First-principles data

Ga on C's site in 4H-SiC [P63mc] (4H polytype, hexagonal (h) C site, charge +1, 2 unpaired electrons) was studied in PBEsol (remark: its small supercell probably lowers the symmetry; from a small supercell, whose images affect the defect strongly; sensitive to a small gap between the defect's levels), where its on-site force constant of Ga (softest direction) equals 13.8 eV/Å², its on-site force constant of Ga (intermediate direction) equals 14.4 eV/Å² and its on-site force constant of Ga (stiffest direction) equals 21.1 eV/Å².
Within PBEsol, Ga on the B site (GaB) in cubic boron arsenide (charge-neutral) is found to have an on-site force constant of Ga (in any direction) of 16.7 eV/Å².
Ga on the Al site (GaAl) in sapphire (alumina) (relaxed off-site Ga configuration, -2 charge state) was studied in PBEsol, where its on-site force constant of Ga (softest direction) equals 4.6 eV/Å², its on-site force constant of Ga (intermediate direction) equals 11.7 eV/Å² and its on-site force constant of Ga (stiffest direction) equals 11.7 eV/Å².
Within PBEsol, Ga on Be's site in wurtzite BeO [P63mc] (charge +1) is found to have an on-site force constant of Ga (softest direction) of 25.7 eV/Å², an on-site force constant of Ga (intermediate direction) of 29.0 eV/Å² and an on-site force constant of Ga (stiffest direction) of 29.0 eV/Å².